Calculated properties

At the r²SCAN+rVV10 shifted to the HSE06 gap level, Cu(C2SO4F3)2·4H2O in P-1, #2 shows a refractive index at 42° from [001] at a wavelength of 589 nm of 1.45, a refractive index at 50° from [001] at a wavelength of 589 nm of 1.52 and an index of refraction at 589 nm along a principal axis tilted 45° from a of 1.58.